Relaxed structures from a DFT study of the etch step (*C)3Si• + BCl3(g) → (*C)3SiCl + BCl2(g) (the dangling bond taking Cl from BCl3) on 4H-SiC(0001), with one H on each top Si atom

They can include metastable forms, forms that only their symmetry keeps from distorting, and reference structures, such as a clean host or a free molecule. Many lattices were held, and may come from another functional. Learned potentials proposed many of the starting structures, and made any amorphous part.

A slab (1 B, 48 C, 3 Cl, 23 H and 48 Si atoms, net moment 1 μB), relaxed in r2SCAN+rVV10 with the first 36 atoms held:
123
Lattice="10.6518 0 0 -5.3259 9.2248 0 0 0 27.5" pbc="T T F"
H 0 0 6
H 5.326 0 6
H 2.663 1.537 6
H 7.989 1.537 6
H 0 3.075 6
H 5.326 3.075 6
H -2.663 4.612 6
H 2.663 4.612 6
H 0 6.15 6
H 5.326 6.15 6
H -2.663 7.687 6
H 2.663 7.687 6
C 0 0 7.098
C 5.326 0 7.098
C 2.663 1.537 7.098
C 7.989 1.537 7.098
C 0 3.075 7.098
C 5.326 3.075 7.098
C -2.663 4.612 7.098
C 2.663 4.612 7.098
C 0 6.15 7.098
C 5.326 6.15 7.098
C -2.663 7.687 7.098
C 2.663 7.687 7.098
Si 3.551 0 7.729
Si 8.877 0 7.729
Si 0.888 1.537 7.729
Si 6.214 1.537 7.729
Si -1.775 3.075 7.729
Si 3.551 3.075 7.729
Si 0.888 4.612 7.729
Si 6.213 4.612 7.729
Si -1.775 6.15 7.729
Si 3.551 6.15 7.729
Si -4.438 7.687 7.729
Si 0.888 7.687 7.729
C 3.551 0 9.615
C 8.877 -0.001 9.615
C 0.888 1.537 9.615
C 6.214 1.537 9.615
C -1.775 3.075 9.615
C 3.55 3.075 9.615
C 0.888 4.612 9.615
C 6.214 4.612 9.615
C -1.775 6.15 9.615
C 3.55 6.15 9.615
C -4.438 7.687 9.615
C 0.888 7.688 9.615
Si 0.001 0 10.245
Si 5.326 0 10.246
Si 2.664 1.537 10.244
Si 7.99 1.537 10.244
Si 0 3.074 10.243
Si 5.326 3.075 10.244
Si -2.663 4.612 10.244
Si 2.663 4.612 10.245
Si 5.326 6.149 10.244
Si 0 6.15 10.244
Si -2.662 7.687 10.244
Si 2.663 7.687 10.244
C 5.327 0 12.128
C 2.664 1.537 12.126
C 7.991 1.537 12.126
C 0 3.073 12.126
C 5.326 3.075 12.126
C -2.663 4.612 12.128
C 2.663 4.612 12.127
C 5.326 6.148 12.126
C 0 6.151 12.126
C -2.661 7.687 12.126
C 2.663 7.687 12.126
C -5.325 9.223 12.127
Si 1.777 -0.001 12.763
Si 7.102 0 12.763
Si -0.887 1.536 12.761
Si 4.439 1.538 12.763
Si 1.777 3.074 12.76
Si 7.101 3.073 12.759
Si -0.886 4.612 12.758
Si 4.438 4.612 12.762
Si 1.776 6.15 12.762
Si -3.551 6.151 12.758
Si -0.887 7.687 12.763
Si 4.439 7.686 12.762
C 1.776 0.001 14.654
C 7.103 0 14.654
C -0.887 1.537 14.653
C 4.438 1.537 14.655
C 1.778 3.074 14.65
C 7.098 3.068 14.654
C -0.88 4.612 14.654
C 4.44 4.612 14.654
C 1.776 6.15 14.652
C -3.554 6.157 14.653
C -0.887 7.686 14.656
C 4.438 7.687 14.653
Si 5.327 0 15.273
Si 2.663 1.538 15.274
Si 7.991 1.536 15.276
Si 0.004 3.072 15.264
Si 5.325 3.074 15.276
Si -2.664 4.613 15.252
Si 2.664 4.612 15.271
Si 0.003 6.15 15.277
Si 5.324 6.15 15.274
Si -2.662 7.689 15.276
Si 2.663 7.687 15.272
Si -5.325 9.223 15.272
H 5.326 0 16.762
H 2.659 1.542 16.765
H 7.995 1.537 16.767
H 0.018 3.068 16.754
H 5.323 3.075 16.767
H 2.663 4.61 16.76
H 0.007 6.145 16.767
H 5.324 6.152 16.765
H -2.666 7.691 16.767
H 2.664 7.685 16.762
H -5.324 9.222 16.761
Cl -1.812 4.185 19.106
B -0.336 3.309 19.392
Cl -0.368 1.576 19.537
Cl 1.168 4.168 19.552

A slab (1 B, 48 C, 3 Cl, 23 H and 48 Si atoms, net moment 1 μB), relaxed in r2SCAN+rVV10 with the first 36 atoms held:
123
Lattice="10.6518 0 0 -5.3259 9.2248 0 0 0 27.5" pbc="T T F"
H 0 0 6
H 5.326 0 6
H 2.663 1.537 6
H 7.989 1.537 6
H 0 3.075 6
H 5.326 3.075 6
H -2.663 4.612 6
H 2.663 4.612 6
H 0 6.15 6
H 5.326 6.15 6
H -2.663 7.687 6
H 2.663 7.687 6
C 0 0 7.098
C 5.326 0 7.098
C 2.663 1.537 7.098
C 7.989 1.537 7.098
C 0 3.075 7.098
C 5.326 3.075 7.098
C -2.663 4.612 7.098
C 2.663 4.612 7.098
C 0 6.15 7.098
C 5.326 6.15 7.098
C -2.663 7.687 7.098
C 2.663 7.687 7.098
Si 3.551 0 7.729
Si 8.877 0 7.729
Si 0.888 1.537 7.729
Si 6.214 1.537 7.729
Si -1.775 3.075 7.729
Si 3.551 3.075 7.729
Si 0.888 4.612 7.729
Si 6.213 4.612 7.729
Si -1.775 6.15 7.729
Si 3.551 6.15 7.729
Si -4.438 7.687 7.729
Si 0.888 7.687 7.729
C 3.55 0 9.614
C 8.876 0 9.614
C 0.887 1.538 9.614
C 6.213 1.537 9.615
C -1.776 3.075 9.615
C 3.551 3.075 9.614
C 0.888 4.612 9.615
C 6.214 4.612 9.615
C -1.776 6.149 9.615
C 3.551 6.15 9.614
C -4.438 7.687 9.615
C 0.887 7.687 9.614
Si 0 0.001 10.243
Si 5.325 -0.001 10.243
Si 2.663 1.537 10.241
Si 7.988 1.538 10.244
Si 0 3.075 10.243
Si 5.326 3.075 10.244
Si -2.663 4.613 10.246
Si 2.664 4.613 10.242
Si 0 6.15 10.244
Si 5.326 6.15 10.244
Si -2.663 7.687 10.244
Si 2.663 7.687 10.242
C -0.001 0.001 12.123
C 5.325 -0.001 12.123
C 2.663 1.537 12.121
C 7.988 1.538 12.126
C -0.001 3.075 12.125
C 5.326 3.075 12.126
C -2.663 4.613 12.131
C 2.664 4.613 12.123
C 5.326 6.15 12.126
C -0.001 6.15 12.126
C -2.663 7.687 12.126
C 2.663 7.688 12.122
Si 1.775 0.001 12.758
Si 7.1 -0.001 12.758
Si -0.888 1.537 12.76
Si 4.438 1.537 12.758
Si 1.776 3.075 12.756
Si 7.1 3.073 12.763
Si -0.886 4.613 12.762
Si 4.438 4.613 12.761
Si -3.552 6.152 12.763
Si 1.776 6.15 12.757
Si -0.888 7.687 12.761
Si 4.438 7.688 12.758
C 1.774 0.002 14.646
C 4.437 1.536 14.646
C 1.777 3.075 14.643
C 1.777 6.15 14.645
C 4.437 7.689 14.646
C 1.774 9.224 14.646
C -0.888 1.538 14.65
C 7.101 3.075 14.662
C -0.888 4.613 14.66
C 4.438 4.613 14.652
C -3.551 6.15 14.663
C -0.888 7.687 14.652
Si -2.662 4.612 15.242
Si 0 0 15.268
Si 5.326 0.001 15.268
Si 2.662 1.538 15.266
Si 7.99 1.53 15.275
Si 0.007 3.07 15.27
Si 5.318 3.072 15.275
Si 2.661 4.612 15.267
Si 0.006 6.155 15.274
Si 5.317 6.153 15.275
Si -2.662 7.696 15.275
Si 2.662 7.687 15.265
H 5.328 0.005 16.757
H 2.66 1.54 16.755
H 7.989 1.505 16.761
H 0.035 3.058 16.754
H 5.297 3.057 16.762
H 2.657 4.612 16.757
H 0.031 6.165 16.761
H 5.295 6.169 16.762
H -2.664 7.723 16.762
H 2.662 7.686 16.756
H -5.324 9.222 16.758
Cl -2.66 4.611 17.319
Cl 0.697 4.44 19.436
Cl -0.876 1.81 19.451
B -0.712 3.499 19.751

A slab (1 B, 48 C, 3 Cl, 23 H and 48 Si atoms, net moment 1 μB), relaxed in r2SCAN+rVV10 with the first 36 atoms held:
123
Lattice="10.6518 0 0 -5.3259 9.2248 0 0 0 27.5" pbc="T T F"
H 0 0 6
H 5.326 0 6
H 2.663 1.537 6
H 7.989 1.537 6
H 0 3.075 6
H 5.326 3.075 6
H -2.663 4.612 6
H 2.663 4.612 6
H 0 6.15 6
H 5.326 6.15 6
H -2.663 7.687 6
H 2.663 7.687 6
C 0 0 7.098
C 5.326 0 7.098
C 2.663 1.537 7.098
C 7.989 1.537 7.098
C 0 3.075 7.098
C 5.326 3.075 7.098
C -2.663 4.612 7.098
C 2.663 4.612 7.098
C 0 6.15 7.098
C 5.326 6.15 7.098
C -2.663 7.687 7.098
C 2.663 7.687 7.098
Si 3.551 0 7.729
Si 8.877 0 7.729
Si 0.888 1.537 7.729
Si 6.214 1.537 7.729
Si -1.775 3.075 7.729
Si 3.551 3.075 7.729
Si 0.888 4.612 7.729
Si 6.213 4.612 7.729
Si -1.775 6.15 7.729
Si 3.551 6.15 7.729
Si -4.438 7.687 7.729
Si 0.888 7.687 7.729
C 3.551 0.001 9.615
C 8.877 0 9.615
C 0.888 1.537 9.615
C 6.214 1.538 9.615
C -1.775 3.075 9.615
C 3.55 3.075 9.614
C 0.887 4.613 9.615
C 6.214 4.613 9.614
C -1.776 6.15 9.614
C 3.55 6.15 9.615
C -4.438 7.688 9.615
C 0.888 7.688 9.615
Si 0 0 10.245
Si 5.326 0.001 10.244
Si 2.663 1.538 10.244
Si 7.99 1.538 10.243
Si -0.001 3.074 10.243
Si 5.326 3.076 10.242
Si -2.663 4.613 10.244
Si 2.663 4.612 10.244
Si 5.326 6.15 10.243
Si -0.001 6.151 10.243
Si -2.662 7.688 10.243
Si 2.663 7.688 10.243
C 0.001 0 12.128
C 5.327 0.002 12.126
C 2.663 1.538 12.126
C 7.991 1.538 12.125
C -0.001 3.074 12.125
C 5.325 3.077 12.124
C -2.663 4.613 12.127
C 2.662 4.613 12.126
C 5.325 6.15 12.125
C -0.001 6.152 12.125
C -2.662 7.688 12.125
C 2.663 7.688 12.125
Si 1.776 0 12.763
Si 7.102 0.002 12.761
Si -0.887 1.538 12.762
Si 4.438 1.539 12.761
Si 1.774 3.075 12.761
Si 7.1 3.074 12.757
Si -0.887 4.613 12.758
Si 4.438 4.613 12.76
Si -3.551 6.152 12.758
Si 1.775 6.151 12.759
Si -0.888 7.689 12.76
Si 4.439 7.687 12.762
C 1.777 6.151 14.649
C 1.776 0.001 14.654
C 7.102 0 14.652
C -0.887 1.539 14.655
C 4.437 1.538 14.652
C 1.776 3.075 14.652
C 7.097 3.069 14.652
C -0.88 4.613 14.653
C 4.439 4.614 14.651
C -3.554 6.158 14.652
C -0.888 7.689 14.651
C 4.437 7.688 14.654
Si 0 0.001 15.272
Si 5.327 0.002 15.269
Si 2.663 1.539 15.272
Si 7.989 1.536 15.274
Si 0.003 3.075 15.276
Si 5.323 3.075 15.272
Si -2.664 4.613 15.253
Si 2.664 4.613 15.268
Si 0.003 6.154 15.264
Si 5.324 6.151 15.274
Si -2.662 7.69 15.276
Si 2.662 7.688 15.271
H 0 0 16.762
H 5.328 0.002 16.758
H 2.665 1.54 16.762
H 7.986 1.535 16.765
H 0.005 3.078 16.767
H 5.319 3.074 16.762
H 2.667 4.614 16.756
H 5.324 6.147 16.765
H 0.011 6.16 16.752
H -2.657 7.689 16.766
H 2.657 7.685 16.762
Cl -1.632 5.128 19.264
B -0.165 6.045 19.443
Cl 1.368 5.227 19.519
Cl -0.231 7.78 19.554

A slab (1 B, 48 C, 3 Cl, 23 H and 48 Si atoms, net moment 1 μB), relaxed in r2SCAN+rVV10 with the first 36 atoms held:
123
Lattice="10.6518 0 0 -5.3259 9.2248 0 0 0 27.5" pbc="T T F"
H 0 0 6
H 5.326 0 6
H 2.663 1.537 6
H 7.989 1.537 6
H 0 3.075 6
H 5.326 3.075 6
H -2.663 4.612 6
H 2.663 4.612 6
H 0 6.15 6
H 5.326 6.15 6
H -2.663 7.687 6
H 2.663 7.687 6
C 0 0 7.098
C 5.326 0 7.098
C 2.663 1.537 7.098
C 7.989 1.537 7.098
C 0 3.075 7.098
C 5.326 3.075 7.098
C -2.663 4.612 7.098
C 2.663 4.612 7.098
C 0 6.15 7.098
C 5.326 6.15 7.098
C -2.663 7.687 7.098
C 2.663 7.687 7.098
Si 3.551 0 7.729
Si 8.877 0 7.729
Si 0.888 1.537 7.729
Si 6.214 1.537 7.729
Si -1.775 3.075 7.729
Si 3.551 3.075 7.729
Si 0.888 4.612 7.729
Si 6.213 4.612 7.729
Si -1.775 6.15 7.729
Si 3.551 6.15 7.729
Si -4.438 7.687 7.729
Si 0.888 7.687 7.729
C 3.551 0 9.615
C 8.877 0 9.615
C 0.888 1.537 9.615
C 6.214 1.538 9.616
C -1.775 3.075 9.615
C 3.55 3.075 9.615
C 0.887 4.612 9.615
C 6.214 4.613 9.615
C -1.776 6.15 9.615
C 3.55 6.15 9.615
C -4.438 7.687 9.615
C 0.888 7.688 9.615
Si 0 0 10.245
Si 5.326 0 10.244
Si 2.663 1.537 10.243
Si 7.99 1.537 10.243
Si -0.001 3.074 10.243
Si 5.326 3.076 10.243
Si -2.663 4.612 10.244
Si 2.663 4.612 10.245
Si 5.326 6.149 10.243
Si 0 6.151 10.243
Si -2.662 7.687 10.243
Si 2.663 7.687 10.244
C 0 -0.001 12.128
C 5.326 0.001 12.127
C 2.663 1.537 12.126
C 7.991 1.538 12.125
C -0.001 3.073 12.125
C 5.325 3.076 12.125
C -2.663 4.613 12.127
C 2.661 4.612 12.127
C 5.325 6.149 12.125
C -0.001 6.151 12.124
C -2.662 7.688 12.125
C 2.663 7.687 12.126
Si 1.776 0 12.762
Si 7.102 0.001 12.761
Si -0.888 1.537 12.762
Si 4.438 1.538 12.76
Si 1.774 3.074 12.762
Si 7.101 3.074 12.757
Si -0.886 4.612 12.758
Si 4.437 4.613 12.76
Si -3.552 6.151 12.758
Si 1.774 6.15 12.761
Si -0.888 7.687 12.76
Si 4.438 7.687 12.763
C 1.776 0.001 14.654
C 7.101 -0.001 14.652
C -0.888 1.538 14.655
C 4.437 1.536 14.651
C 1.776 3.074 14.652
C 7.097 3.068 14.652
C -0.88 4.612 14.652
C 4.438 4.613 14.652
C -3.555 6.157 14.652
C 1.776 6.151 14.652
C -0.888 7.687 14.651
C 4.438 7.687 14.654
Si 0 0 15.271
Si 2.663 1.538 15.272
Si 7.989 1.535 15.275
Si 0.001 3.074 15.275
Si 5.322 3.074 15.264
Si -2.663 4.613 15.252
Si 2.662 4.613 15.269
Si 5.324 6.15 15.275
Si 0.001 6.152 15.272
Si -2.662 7.689 15.274
Si 2.663 7.688 15.272
Si 0 9.224 15.269
H 0 0 16.761
H 2.667 1.542 16.764
H 7.984 1.534 16.765
H 0.003 3.077 16.765
H 5.316 3.07 16.753
H 2.662 4.611 16.758
H 5.325 6.146 16.765
H 0.004 6.154 16.761
H -2.661 7.689 16.763
H 2.661 7.687 16.762
H -0.002 9.22 16.758
Cl 7.052 4.031 19.215
B 5.492 3.288 19.423
Cl 5.359 1.556 19.521
Cl 4.068 4.278 19.551

A slab (1 B, 48 C, 3 Cl, 23 H and 48 Si atoms, net moment 1 μB), relaxed in r2SCAN+rVV10 with the first 36 atoms held:
123
Lattice="10.6518 0 0 -5.3259 9.2248 0 0 0 27.5" pbc="T T F"
H 0 0 6
H 5.326 0 6
H 2.663 1.537 6
H 7.989 1.537 6
H 0 3.075 6
H 5.326 3.075 6
H -2.663 4.612 6
H 2.663 4.612 6
H 0 6.15 6
H 5.326 6.15 6
H -2.663 7.687 6
H 2.663 7.687 6
C 0 0 7.098
C 5.326 0 7.098
C 2.663 1.537 7.098
C 7.989 1.537 7.098
C 0 3.075 7.098
C 5.326 3.075 7.098
C -2.663 4.612 7.098
C 2.663 4.612 7.098
C 0 6.15 7.098
C 5.326 6.15 7.098
C -2.663 7.687 7.098
C 2.663 7.687 7.098
Si 3.551 0 7.729
Si 8.877 0 7.729
Si 0.888 1.537 7.729
Si 6.214 1.537 7.729
Si -1.775 3.075 7.729
Si 3.551 3.075 7.729
Si 0.888 4.612 7.729
Si 6.213 4.612 7.729
Si -1.775 6.15 7.729
Si 3.551 6.15 7.729
Si -4.438 7.687 7.729
Si 0.888 7.687 7.729
C 3.551 0 9.615
C 8.877 -0.001 9.615
C 0.888 1.537 9.615
C 6.214 1.538 9.615
C -1.775 3.075 9.615
C 3.55 3.075 9.615
C 0.887 4.612 9.616
C 6.214 4.612 9.615
C -1.775 6.15 9.615
C 3.55 6.15 9.615
C -4.438 7.687 9.615
C 0.888 7.688 9.615
Si 0 0 10.245
Si 5.326 0 10.245
Si 2.663 1.537 10.244
Si 7.99 1.537 10.243
Si 0 3.074 10.243
Si 5.326 3.075 10.243
Si -2.663 4.612 10.243
Si 2.663 4.612 10.245
Si 5.326 6.149 10.243
Si 0 6.15 10.243
Si -2.662 7.687 10.243
Si 2.663 7.687 10.244
C 5.327 0.001 12.127
C 2.663 1.537 12.126
C 7.991 1.537 12.125
C 0 3.073 12.125
C 5.325 3.076 12.125
C -2.663 4.612 12.126
C 2.662 4.612 12.127
C 5.325 6.149 12.125
C -0.001 6.151 12.126
C -2.661 7.688 12.125
C 2.663 7.687 12.126
C -5.325 9.224 12.127
Si 1.776 0 12.762
Si 7.102 0.001 12.762
Si -0.887 1.537 12.761
Si 4.439 1.538 12.762
Si 1.775 3.075 12.762
Si 7.101 3.074 12.756
Si -0.886 4.612 12.758
Si 4.438 4.612 12.76
Si 1.775 6.15 12.762
Si -3.551 6.151 12.756
Si -0.887 7.688 12.761
Si 4.439 7.687 12.762
C 1.776 0.001 14.654
C 7.102 -0.001 14.654
C -0.888 1.537 14.652
C 4.438 1.538 14.654
C 1.777 3.075 14.653
C 7.098 3.068 14.65
C -0.88 4.612 14.653
C 4.44 4.612 14.652
C -3.554 6.157 14.65
C 1.776 6.15 14.653
C -0.888 7.687 14.652
C 4.438 7.687 14.654
Si -2.663 4.612 15.25
Si 0 0 15.27
Si 5.326 0 15.27
Si 2.663 1.538 15.272
Si 7.99 1.536 15.272
Si 0.002 3.073 15.274
Si 5.325 3.075 15.272
Si 2.664 4.613 15.269
Si 0.001 6.152 15.274
Si 5.325 6.15 15.272
Si -2.661 7.689 15.272
Si 2.663 7.687 15.272
H -0.001 0 16.76
H 5.326 -0.001 16.76
H 2.663 1.54 16.763
H 7.99 1.538 16.762
H 0.002 3.066 16.763
H 5.328 3.076 16.762
H 2.67 4.613 16.758
H 5.328 6.149 16.762
H 0.001 6.157 16.762
H -2.661 7.685 16.763
H 2.662 7.685 16.763
Cl -1.9 4.424 19.096
Cl 1.087 4.635 19.419
B -0.495 4.474 20.122
Cl -0.673 4.368 21.848

A slab (1 B, 48 C, 3 Cl, 23 H and 48 Si atoms, net moment 1 μB), relaxed in r2SCAN+rVV10 with the first 36 atoms held:
123
Lattice="10.6518 0 0 -5.3259 9.2248 0 0 0 27.5" pbc="T T F"
H 0 0 6
H 5.326 0 6
H 2.663 1.537 6
H 7.989 1.537 6
H 0 3.075 6
H 5.326 3.075 6
H -2.663 4.612 6
H 2.663 4.612 6
H 0 6.15 6
H 5.326 6.15 6
H -2.663 7.687 6
H 2.663 7.687 6
C 0 0 7.098
C 5.326 0 7.098
C 2.663 1.537 7.098
C 7.989 1.537 7.098
C 0 3.075 7.098
C 5.326 3.075 7.098
C -2.663 4.612 7.098
C 2.663 4.612 7.098
C 0 6.15 7.098
C 5.326 6.15 7.098
C -2.663 7.687 7.098
C 2.663 7.687 7.098
Si 3.551 0 7.729
Si 8.877 0 7.729
Si 0.888 1.537 7.729
Si 6.214 1.537 7.729
Si -1.775 3.075 7.729
Si 3.551 3.075 7.729
Si 0.888 4.612 7.729
Si 6.213 4.612 7.729
Si -1.775 6.15 7.729
Si 3.551 6.15 7.729
Si -4.438 7.687 7.729
Si 0.888 7.687 7.729
C 3.551 0.001 9.615
C 8.877 0 9.614
C 0.888 1.537 9.615
C 6.214 1.538 9.615
C -1.775 3.075 9.615
C 3.55 3.075 9.615
C 0.887 4.612 9.616
C 6.214 4.612 9.615
C -1.776 6.15 9.615
C 3.55 6.15 9.615
C -4.438 7.687 9.615
C 0.888 7.688 9.615
Si 0 0 10.245
Si 5.326 0 10.245
Si 2.663 1.538 10.244
Si 7.99 1.537 10.243
Si -0.001 3.074 10.243
Si 5.325 3.076 10.243
Si -2.663 4.612 10.243
Si 2.663 4.612 10.244
Si 5.326 6.149 10.243
Si -0.001 6.151 10.243
Si -2.662 7.687 10.243
Si 2.663 7.687 10.243
C 0.001 -0.001 12.128
C 5.326 0.002 12.127
C 2.663 1.538 12.126
C 7.991 1.538 12.125
C -0.001 3.073 12.126
C 5.325 3.076 12.124
C -2.663 4.612 12.127
C 2.662 4.612 12.127
C 5.325 6.149 12.125
C -0.001 6.151 12.125
C -2.662 7.688 12.125
C 2.663 7.688 12.125
Si 1.776 0 12.762
Si 7.102 0.001 12.762
Si -0.888 1.537 12.762
Si 4.438 1.539 12.761
Si 1.774 3.075 12.762
Si 7.1 3.073 12.757
Si -0.887 4.612 12.757
Si 4.438 4.612 12.761
Si -3.552 6.151 12.758
Si 1.775 6.15 12.759
Si -0.888 7.689 12.76
Si 4.438 7.687 12.762
C 1.776 6.151 14.65
C 1.775 0.001 14.654
C 7.102 0 14.653
C -0.888 1.538 14.654
C 4.437 1.538 14.653
C 1.775 3.075 14.653
C 7.096 3.067 14.651
C -0.881 4.613 14.654
C 4.438 4.613 14.653
C -3.555 6.157 14.653
C -0.888 7.688 14.652
C 4.437 7.687 14.655
Si 0 0 15.272
Si 5.326 0.002 15.27
Si 2.663 1.538 15.272
Si 7.989 1.536 15.274
Si 0.001 3.073 15.276
Si 5.323 3.075 15.273
Si 2.663 4.612 15.27
Si 7.986 4.612 15.252
Si 0.002 6.153 15.263
Si 5.324 6.15 15.274
Si -2.662 7.689 15.275
Si 2.662 7.687 15.272
H 0 0 16.762
H 5.327 0.003 16.759
H 2.664 1.538 16.763
H 7.987 1.536 16.764
H 0.004 3.074 16.766
H 5.323 3.075 16.763
H 2.663 4.614 16.759
H 5.321 6.148 16.764
H 0.012 6.159 16.751
H -2.659 7.691 16.765
H 2.657 7.684 16.763
Cl -1.963 5.068 19.006
B -0.483 5.916 19.351
Cl 1.003 5.03 19.537
Cl -0.493 7.647 19.514
